1. SiCl3N(CH3)2* fragmentation step giving N(CH3)2* + SiCl3* on a CoSi2(110) slab with an Co/Si mixed termination: rev-vdW-DF2 (remark: DFT didn't follow the whole path) stretched N-Si bond length in the TS geometry (bond breaking) 1.77 Å, magnitude of the TS imaginary frequency with the slab atoms held fixed 131 1/cm, total net Bader charge of the adsorbed species in the TS geometry -0.12 e, ZPVE correction to the forward barrier height -0.02 eV